{"formula": "Sc5Ru4Rh", "sg": "P4/mmm, #123", "xc": "r2SCAN", "DOS within ~0.4 eV of EF [states/eV per atom]": 0.718}
{"formula": "8H-ZnS", "sg": "P63mc", "case": "Ti substituting for Zn (site 4 of 4), 1 in 24", "xc": "r2SCAN", "net spin magnetic moment per cell [μ_B]": 2, "highest spin moment of any atom [μ_B]": 1.489}
{"formula": "SrAl2Te4", "sg": "I422, #97", "case": "neutral vacant Sr site, 28 atoms per supercell, pure elements as reference", "xc": "vdW-DF-C09", "remark": "doubtful: it includes the strain energy of another functional's geometry", "E_f [eV]": 5.68}
{"formula": "Sr3TiAl2O9", "sg": "P-3m1, #164", "xc": "r²SCAN+rVV10", "DOS within ~0.4 eV of EF [states/eV per atom]": 0.546}
{"formula": "Co3BSn", "sg": "Pm-3m, #221", "case": "neutral vacant Sn site, 35-atom host supercell", "xc": "PBEsol", "DOS within ~0.4 eV of EF [states/eV per atom]": 0.873, "DOS spin polarization near EF [%]": -16.44, "net spin magnetic moment per cell [μ_B]": 4.745, "highest spin moment of any atom [μ_B]": 0.342}
{"formula": "In4PAs3", "sg": "Pm, #6", "case": "S atom occupying a P lattice site, substitution level 1/4", "xc": "r2SCAN", "unit cell dimension a [Å]": 6.988, "length of lattice vector b [Å]": 4.311, "c-axis length [Å]": 7.461, "average bond length at the dopant site (4 nearest neighbors) [Å]": 2.671, "volume change per atom [%]": 1.205}
{"formula": "Sr2PtPd3Ga4", "sg": "P-4m2, #115", "case": "neutral Pt antisite on the Ga site (site 1 of 3), 30-atom host supercell", "xc": "r2SCAN", "mean outward relaxation of the nearest neighbours around the defect [Å]": 0.129, "displacement d_max of the most displaced host atom [Å]": 0.182}
{"formula": "InAlSb2", "sg": "P3m1, #156", "xc": "PBEsol", "computed band gap [eV]": 0.40}
{"formula": "Ti2Pd2AlSb", "sg": "I-42d, #122", "case": "(1 1 0) facet, t_film = 8.5 Å", "xc": "LDA", "remark": "doubtful: it includes the strain energy of another functional's geometry", "surface energy [J/m^2]": 1.95}
{"formula": "V2CrMn", "sg": "Fm-3m", "case": "(110) surface, 6.1 Å film", "xc": "vdW-DF2", "DOS within ~0.2 eV of EF [states/eV per atom]": 1.375}
{"formula": "Pt2NiZn", "sg": "I4/mmm, #139", "case": "(1 0 0) facet, t_film = 3.9 Å", "xc": "WC", "DOS within ~0.2 eV of EF [states/eV per atom]": 1.167, "DOS spin polarization near EF [%]": -38.20, "highest spin moment of any atom [μ_B]": 0.470}
{"formula": "Yb3InC", "sg": "Pm-3m, #221", "case": "Sn atom occupying an In lattice site, substitution level 1/8", "xc": "MACE-MPA-0 (machine-learned potential)", "substitution energy [eV]": -1.05}
{"formula": "V2Ir3Al", "sg": "P4/mmm", "case": "Zn substituting for Al, 1 in 4", "xc": "r2SCAN", "DOS within ~0.4 eV of EF [states/eV per atom]": 0.760}
{"formula": "MoCo5", "sg": "P-62m, #189", "xc": "vdW-DF2", "net magnetic moment μ [μB per atom]": 0.60}
{"formula": "Pb4SnS5", "sg": "I4/m", "case": "(110) surface, 6.6 Å film", "xc": "r2SCAN", "EA [eV]": 3.10}
{"formula": "1T-PtSe2", "case": "neutral interstitial O atom, 27-atom host supercell", "xc": "optB86b-vdW", "DOS within ~0.4 eV of EF [states/eV per atom]": 0.226}
{"formula": "PdNi5", "sg": "P-6m2, #187", "xc": "r2SCAN", "DOS within ~0.2 eV of EF [states/eV per atom]": 1.350, "DOS spin polarization near EF [%]": -76.53, "highest spin moment of any atom [μ_B]": 0.857}
{"formula": "Mg3BN3", "sg": "P63/m, #176", "xc": "PET-OMat-S (machine-learned potential)", "formation enthalpy [eV atom⁻¹]": -0.89}
{"formula": "BeCdSe2", "sg": "Pmc21, #26", "case": "(0 1 0) facet, t_film = 13.9 Å", "xc": "r²SCAN+D3(BJ)", "computed band gap [eV]": 2.25}
{"formula": "Ru2Co", "sg": "P-6m2", "case": "(11-20) surface, 7.9 Å film", "xc": "r2SCAN", "computed band gap [eV]": 0.00}
{"formula": "MnCuGa", "sg": "P-6m2, #187", "case": "(11-20) facet, t_film = 8.1 Å", "xc": "BEEF-vdW", "remark": "doubtful: it includes the strain energy of another functional's geometry", "surface energy [J/m^2]": 1.34}
{"formula": "MnFeAl12", "sg": "Amm2, #38", "case": "neutral interstitial H atom, 28-atom host supercell", "xc": "BEEF-vdW", "DOS within ~0.4 eV of EF [states/eV per atom]": 0.312}
{"formula": "Ru2Ge3", "sg": "P-4c2, #116", "case": "S atom occupying a Ge lattice site (5-fold site), substitution level 1/24", "measured": "undoped Ru2Ge3 (high-temperature, P-4c2): band gap = 0.34 eV (thermal gap)", "xc": "vdW-DF-cx", "computed maximum bandgap in the neighbourhood of the Fermi energy [eV]": 0.503, "computed HOMO-LUMO gap [eV]": 0.000}
{"formula": "CdZn3Te4", "sg": "R3m, #160", "case": "(11-20) facet, t_film = 4.4 Å", "xc": "PBEsol", "E_vac − E_VBM [eV]": 5.39}
{"formula": "Nb2RuB2", "sg": "P4/mnc, #128", "case": "Ga atom occupying a B lattice site, substitution level 1/16", "xc": "r2SCAN", "unit cell dimension a [Å]": 5.942, "c-axis length [Å]": 6.854, "mean separation between the doped site and its nearest neighbour (NN) [Å]": 2.124, "volume change per atom [%]": 2.102}
{"formula": "BaLaAgS3", "sg": "P21/m", "xc": "PBEsol+D3(BJ)", "computed maximum bandgap in the neighbourhood of the Fermi energy [eV]": 1.433, "computed HOMO-LUMO gap [eV]": 1.433}
{"formula": "RbMnAs", "sg": "P4/nmm", "case": "neutral Mn-on-As antisite, 24-atom cell, from the pure elements", "xc": "optB88-vdW", "remark": "doubtful: it includes the strain energy of another functional's geometry", "E_f [eV]": 4.21}
{"formula": "MoZn3", "sg": "Pm-3m, #221", "case": "(1 1 1) facet, t_film = 8.8 Å", "xc": "PBEsol", "computed band gap [eV]": 0.00}
{"formula": "LaNi2In", "sg": "P63/mmc, #194", "xc": "r2SCAN", "mean atomic volume [Å³/atom]": 20.1}
{"formula": "Tl2ZrCl4Br2", "sg": "C2/m, #12", "xc": "r2SCAN", "formation enthalpy [eV atom⁻¹]": -1.69}
{"formula": "LaPdAuSn2", "sg": "P-1", "case": "neutral La vacancy, 30-atom cell, from the pure elements", "xc": "PBEsol", "E_f [eV]": 4.07}
{"formula": "V6RuPd", "sg": "Pm-3", "case": "neutral Ru vacancy, 32-atom cell, from the pure elements", "xc": "HSE06", "remark": "doubtful: it includes the strain energy of another functional's geometry", "E_f [eV]": 5.29}